Relaxed structures from a DFT study of Ru at the coincidence interface of Mo(110) with Ti(0001)

They can include metastable forms and reference structures, such as a clean host or a free molecule. Learned potentials proposed many of the starting structures, and made any amorphous part.

A slab (Mo90RuTi56, net moment 10.7 μB), relaxed in r2SCAN with the first 29 atoms held:
147
Lattice="0 7.7175 0 -13.6428 0 0 0 0 33.23" pbc="T T F"
Ti -8.291 3.054 13.339
Ti -9.329 5.986 13.331
Ti -7.268 0.128 13.408
Ti -10.351 1.197 13.42
Ti -13.25 1.734 13.438
Ti -2.464 1.994 13.427
Ti -5.329 2.305 13.435
Ti -11.328 4.028 13.448
Ti -0.557 4.403 13.429
Ti -3.414 4.654 13.423
Ti -6.286 5.035 13.434
Ti -1.513 7.059 13.43
Ti -4.371 7.33 13.424
Ti -12.299 6.763 13.455
Mo -11.559 0.61 15.735
Mo -0.627 0.633 15.671
Mo -8.83 0.688 15.682
Mo -3.367 0.73 15.662
Mo -6.092 0.772 15.713
Mo -12.452 3.169 15.702
Mo -9.736 3.237 15.693
Mo -1.538 3.235 15.662
Mo -7.003 3.317 15.715
Mo -4.283 3.332 15.669
Mo -13.357 5.752 15.683
Mo -10.648 5.784 15.722
Mo -2.453 5.841 15.659
Mo -7.922 5.859 15.689
Mo -5.194 5.923 15.683
Ru -5.037 4.228 5.007
Ti -2.805 0.355 6.442
Ti -5.721 1.021 6.42
Ti -2.027 5.253 6.428
Ti -11.578 2.008 6.547
Ti -0.85 2.576 6.472
Ti -9.655 4.209 6.543
Ti -12.625 4.796 6.533
Ti -7.58 6.331 6.463
Ti -10.615 6.961 6.543
Ti -8.679 1.366 6.556
Ti -6.686 3.654 6.608
Ti -13.566 7.51 6.559
Ti -3.847 3.119 6.678
Ti -4.802 5.834 6.674
Ti -7.273 0.31 8.655
Ti -13.217 1.538 8.708
Ti -2.397 1.972 8.704
Ti -8.38 3.091 8.736
Ti -11.284 3.74 8.714
Ti -0.596 4.277 8.666
Ti -9.253 5.929 8.688
Ti -12.222 6.473 8.734
Ti -1.559 6.946 8.657
Ti -4.412 7.637 8.679
Ti -10.303 0.949 8.754
Ti -5.455 2.514 8.819
Ti -3.413 4.789 8.841
Ti -6.434 5.292 8.832
Ti -2.869 0.344 11.082
Ti -5.763 0.769 11.101
Ti -8.649 1.3 11.138
Ti -11.647 2.087 11.15
Ti -0.931 2.65 11.105
Ti -3.83 3.042 11.094
Ti -6.7 3.522 11.121
Ti -9.681 4.146 11.124
Ti -12.629 4.86 11.148
Ti -1.868 5.373 11.113
Ti -4.796 5.803 11.105
Ti -7.68 6.277 11.134
Ti -10.699 6.982 11.148
Ti -13.611 7.626 11.121
Mo -10.629 1.949 17.925
Mo -13.37 1.958 17.889
Mo -7.923 1.991 17.934
Mo -5.19 1.993 17.886
Mo -2.457 1.977 17.867
Mo -11.542 4.519 17.91
Mo -8.825 4.549 17.943
Mo -0.636 4.533 17.875
Mo -6.104 4.572 17.895
Mo -3.369 4.557 17.867
Mo -12.459 7.097 17.902
Mo -9.724 7.104 17.941
Mo -7.016 7.144 17.913
Mo -4.278 7.135 17.875
Mo -1.547 7.112 17.869
Mo -11.558 0.685 20.131
Mo -8.821 0.688 20.137
Mo -6.088 0.692 20.123
Mo -3.365 0.694 20.108
Mo -0.642 0.682 20.112
Mo -12.466 3.253 20.123
Mo -9.736 3.263 20.138
Mo -6.996 3.261 20.131
Mo -4.273 3.269 20.111
Mo -1.551 3.259 20.108
Mo -13.375 5.824 20.117
Mo -10.649 5.833 20.136
Mo -7.907 5.832 20.136
Mo -5.181 5.841 20.115
Mo -2.457 5.835 20.106
Mo -2.457 1.975 22.345
Mo -3.365 4.548 22.345
Mo -0.642 4.547 22.347
Mo -4.273 7.12 22.347
Mo -1.55 7.12 22.346
Mo -13.376 1.975 22.35
Mo -10.644 1.974 22.361
Mo -7.912 1.975 22.36
Mo -5.181 1.975 22.352
Mo -11.555 4.546 22.36
Mo -8.822 4.547 22.36
Mo -6.091 4.548 22.356
Mo -12.466 7.12 22.355
Mo -9.733 7.119 22.361
Mo -7.002 7.12 22.359
Mo -11.556 0.689 24.595
Mo -8.823 0.689 24.599
Mo -6.09 0.688 24.594
Mo -3.365 0.689 24.588
Mo -0.641 0.689 24.589
Mo -12.466 3.262 24.593
Mo -9.734 3.261 24.598
Mo -7 3.261 24.596
Mo -4.273 3.261 24.59
Mo -1.549 3.261 24.587
Mo -13.375 5.834 24.591
Mo -10.646 5.834 24.597
Mo -7.912 5.834 24.598
Mo -5.182 5.833 24.592
Mo -2.457 5.834 24.587
Mo -13.375 1.978 26.719
Mo -10.646 1.978 26.72
Mo -7.912 1.972 26.719
Mo -5.182 1.972 26.718
Mo -2.457 1.975 26.718
Mo -8.823 4.547 26.719
Mo -6.091 4.544 26.719
Mo -3.364 4.546 26.718
Mo -11.556 4.55 26.72
Mo -0.641 4.55 26.718
Mo -12.466 7.123 26.719
Mo -9.734 7.122 26.719
Mo -7.001 7.117 26.719
Mo -4.272 7.117 26.718
Mo -1.549 7.122 26.718

A slab (Mo89RuTi56, net moment 15.3 μB), relaxed in r2SCAN with the first 29 atoms held:
146
Lattice="0 7.7175 0 -13.6428 0 0 0 0 33.23" pbc="T T F"
Ti -8.291 3.054 13.339
Ti -9.329 5.986 13.331
Ti -7.268 0.128 13.408
Ti -10.351 1.197 13.42
Ti -13.25 1.734 13.438
Ti -2.464 1.994 13.427
Ti -5.329 2.305 13.435
Ti -11.328 4.028 13.448
Ti -0.557 4.403 13.429
Ti -3.414 4.654 13.423
Ti -6.286 5.035 13.434
Ti -1.513 7.059 13.43
Ti -4.371 7.33 13.424
Ti -12.299 6.763 13.455
Mo -11.559 0.61 15.735
Mo -0.627 0.633 15.671
Mo -8.83 0.688 15.682
Mo -3.367 0.73 15.662
Mo -6.092 0.772 15.713
Mo -12.452 3.169 15.702
Mo -9.736 3.237 15.693
Mo -1.538 3.235 15.662
Mo -7.003 3.317 15.715
Mo -4.283 3.332 15.669
Mo -13.357 5.752 15.683
Mo -10.648 5.784 15.722
Mo -2.453 5.841 15.659
Mo -7.922 5.859 15.689
Mo -5.194 5.923 15.683
Ti -2.847 0.349 6.503
Ti -5.771 0.864 6.512
Ti -8.691 1.431 6.548
Ti -0.887 2.57 6.522
Ti -3.815 3.094 6.498
Ti -6.744 3.619 6.519
Ti -12.584 4.782 6.543
Ti -1.868 5.318 6.512
Ti -4.792 5.836 6.505
Ti -7.72 6.382 6.531
Ti -13.558 7.538 6.533
Ti -11.606 2.016 6.558
Ti -9.655 4.2 6.57
Ti -10.627 6.968 6.572
Ti -7.359 0.352 8.717
Ti -13.221 1.52 8.727
Ti -2.489 2.034 8.695
Ti -5.396 2.552 8.691
Ti -8.325 3.117 8.737
Ti -11.281 3.732 8.742
Ti -0.55 4.269 8.715
Ti -3.461 4.772 8.698
Ti -6.381 5.309 8.698
Ti -12.252 6.487 8.735
Ti -1.523 7.011 8.701
Ti -4.431 7.518 8.696
Ti -10.294 0.972 8.756
Ti -9.306 5.907 8.755
Ti -2.871 0.359 11.103
Ti -5.747 0.8 11.102
Ti -0.941 2.637 11.116
Ti -3.835 3.067 11.105
Ti -6.679 3.529 11.102
Ti -9.683 4.138 11.144
Ti -1.906 5.364 11.108
Ti -4.793 5.788 11.104
Ti -7.64 6.262 11.125
Ti -13.61 7.615 11.134
Ti -8.656 1.306 11.153
Ti -11.661 2.09 11.157
Ti -12.625 4.867 11.15
Ti -10.697 6.995 11.151
Mo -10.628 1.949 17.925
Mo -13.37 1.958 17.89
Mo -7.924 1.992 17.935
Mo -5.19 1.995 17.887
Mo -2.458 1.977 17.866
Mo -11.542 4.519 17.911
Mo -8.825 4.549 17.944
Mo -0.635 4.533 17.874
Mo -6.105 4.573 17.896
Mo -3.368 4.558 17.868
Mo -12.459 7.098 17.903
Mo -9.725 7.103 17.942
Mo -7.016 7.145 17.915
Mo -4.279 7.134 17.873
Mo -1.548 7.113 17.871
Mo -11.559 0.684 20.132
Mo -8.821 0.689 20.14
Mo -6.09 0.692 20.124
Mo -3.365 0.695 20.108
Mo -0.643 0.684 20.111
Mo -12.465 3.254 20.123
Mo -9.736 3.263 20.141
Mo -6.996 3.263 20.133
Mo -4.274 3.269 20.109
Mo -1.552 3.259 20.109
Mo -13.376 5.823 20.117
Mo -10.649 5.835 20.138
Mo -7.907 5.831 20.137
Mo -5.181 5.842 20.115
Mo -2.458 5.835 20.103
Mo -3.364 4.548 22.343
Mo -0.639 4.553 22.341
Mo -4.276 7.116 22.341
Mo -1.551 7.121 22.344
Mo -13.375 1.976 22.351
Mo -10.643 1.975 22.363
Mo -7.913 1.975 22.361
Mo -5.183 1.976 22.352
Mo -2.457 1.976 22.352
Mo -11.554 4.548 22.361
Mo -8.821 4.549 22.363
Mo -6.09 4.545 22.36
Mo -12.468 7.125 22.358
Mo -9.735 7.119 22.363
Mo -7.003 7.121 22.36
Mo -11.559 0.69 24.599
Mo -8.824 0.69 24.603
Mo -6.089 0.696 24.597
Mo -3.378 0.672 24.57
Mo -0.649 0.692 24.595
Mo -12.468 3.256 24.597
Mo -9.735 3.262 24.603
Mo -6.999 3.262 24.6
Mo -4.266 3.259 24.596
Mo -1.538 3.28 24.569
Mo -13.378 5.835 24.596
Mo -10.647 5.831 24.6
Mo -7.911 5.838 24.601
Mo -5.18 5.834 24.596
Mo -2.458 5.835 24.591
Ru -2.455 1.974 26.614
Mo -13.366 1.963 26.726
Mo -10.65 1.975 26.729
Mo -7.908 1.978 26.729
Mo -5.193 1.989 26.725
Mo -11.564 4.537 26.717
Mo -8.82 4.545 26.722
Mo -6.076 4.541 26.721
Mo -0.655 4.541 26.702
Mo -3.378 4.567 26.725
Mo -12.482 7.128 26.721
Mo -9.738 7.126 26.722
Mo -6.995 7.132 26.717
Mo -4.259 7.129 26.702
Mo -1.536 7.103 26.725

A slab (Mo90RuTi56, net moment 15.3 μB), relaxed in r2SCAN with the first 29 atoms held:
147
Lattice="0 7.7175 0 -13.6428 0 0 0 0 33.23" pbc="T T F"
Ti -8.291 3.054 13.339
Ti -9.329 5.986 13.331
Ti -7.268 0.128 13.408
Ti -10.351 1.197 13.42
Ti -13.25 1.734 13.438
Ti -2.464 1.994 13.427
Ti -5.329 2.305 13.435
Ti -11.328 4.028 13.448
Ti -0.557 4.403 13.429
Ti -3.414 4.654 13.423
Ti -6.286 5.035 13.434
Ti -1.513 7.059 13.43
Ti -4.371 7.33 13.424
Ti -12.299 6.763 13.455
Mo -11.559 0.61 15.735
Mo -0.627 0.633 15.671
Mo -8.83 0.688 15.682
Mo -3.367 0.73 15.662
Mo -6.092 0.772 15.713
Mo -12.452 3.169 15.702
Mo -9.736 3.237 15.693
Mo -1.538 3.235 15.662
Mo -7.003 3.317 15.715
Mo -4.283 3.332 15.669
Mo -13.357 5.752 15.683
Mo -10.648 5.784 15.722
Mo -2.453 5.841 15.659
Mo -7.922 5.859 15.689
Mo -5.194 5.923 15.683
Ti -2.844 0.356 6.503
Ti -5.769 0.871 6.512
Ti -8.689 1.438 6.549
Ti -0.885 2.578 6.522
Ti -3.814 3.1 6.499
Ti -6.743 3.626 6.519
Ti -12.581 4.789 6.544
Ti -1.866 5.325 6.512
Ti -4.79 5.842 6.506
Ti -7.718 6.389 6.532
Ti -13.556 7.545 6.534
Ti -11.604 2.024 6.558
Ti -9.654 4.208 6.571
Ti -10.626 6.976 6.572
Ti -7.357 0.358 8.718
Ti -13.219 1.526 8.728
Ti -2.488 2.039 8.696
Ti -5.395 2.558 8.691
Ti -8.324 3.123 8.738
Ti -11.28 3.738 8.743
Ti -0.548 4.275 8.715
Ti -3.459 4.777 8.698
Ti -6.379 5.315 8.699
Ti -12.251 6.493 8.735
Ti -1.522 7.017 8.701
Ti -4.429 7.524 8.696
Ti -10.292 0.978 8.756
Ti -9.305 5.913 8.755
Ti -2.87 0.362 11.104
Ti -5.747 0.802 11.102
Ti -0.94 2.641 11.117
Ti -3.834 3.069 11.105
Ti -6.678 3.531 11.103
Ti -9.682 4.141 11.144
Ti -1.905 5.367 11.109
Ti -4.792 5.79 11.105
Ti -7.64 6.264 11.126
Ti -13.609 7.618 11.134
Ti -8.655 1.308 11.153
Ti -11.661 2.093 11.158
Ti -12.624 4.87 11.151
Ti -10.696 6.998 11.151
Mo -10.63 1.948 17.924
Mo -13.37 1.956 17.888
Mo -7.924 1.99 17.934
Mo -5.189 1.993 17.884
Mo -2.459 1.976 17.864
Mo -11.543 4.517 17.91
Mo -8.827 4.549 17.941
Mo -0.637 4.531 17.874
Mo -6.106 4.571 17.897
Mo -3.368 4.557 17.867
Mo -12.458 7.094 17.9
Mo -9.725 7.103 17.941
Mo -7.016 7.143 17.912
Mo -4.28 7.133 17.875
Mo -1.546 7.112 17.871
Mo -11.562 0.682 20.133
Mo -8.822 0.686 20.137
Mo -6.09 0.691 20.125
Mo -3.366 0.692 20.107
Mo -0.647 0.676 20.108
Mo -12.469 3.25 20.123
Mo -9.735 3.261 20.141
Mo -6.995 3.263 20.126
Mo -4.275 3.266 20.11
Mo -1.552 3.255 20.109
Mo -13.376 5.821 20.119
Mo -10.65 5.831 20.138
Mo -7.909 5.829 20.137
Mo -5.18 5.839 20.115
Mo -2.462 5.832 20.105
Mo -10.647 1.97 22.348
Mo -2.458 1.971 22.345
Mo -3.367 4.545 22.346
Mo -0.65 4.548 22.341
Mo -4.275 7.115 22.349
Mo -1.55 7.117 22.346
Mo -13.374 1.975 22.355
Mo -7.917 1.968 22.365
Mo -5.185 1.972 22.351
Mo -11.56 4.54 22.354
Mo -8.826 4.544 22.364
Mo -6.095 4.543 22.356
Mo -12.467 7.116 22.359
Mo -9.732 7.118 22.356
Mo -6.997 7.114 22.353
Mo -11.547 0.682 24.597
Mo -8.81 0.713 24.564
Mo -6.093 0.686 24.593
Mo -3.365 0.683 24.591
Mo -0.642 0.67 24.586
Mo -12.484 3.23 24.559
Mo -9.749 3.259 24.601
Mo -7.005 3.271 24.592
Mo -4.279 3.257 24.593
Mo -1.551 3.254 24.587
Mo -13.372 5.82 24.595
Mo -10.648 5.83 24.598
Mo -7.919 5.839 24.602
Mo -5.186 5.831 24.592
Mo -2.458 5.826 24.587
Mo -13.366 1.963 26.703
Mo -10.648 1.972 26.728
Mo -7.927 1.978 26.703
Mo -5.185 1.966 26.714
Mo -2.459 1.969 26.713
Mo -6.117 4.543 26.722
Mo -3.373 4.542 26.718
Mo -0.653 4.547 26.72
Mo -6.995 7.109 26.722
Mo -4.269 7.109 26.719
Mo -1.53 7.113 26.722
Mo -11.576 4.524 26.777
Mo -8.837 4.556 26.795
Mo -12.459 7.104 26.793
Mo -9.719 7.136 26.777
Ru -10.649 5.833 28.521
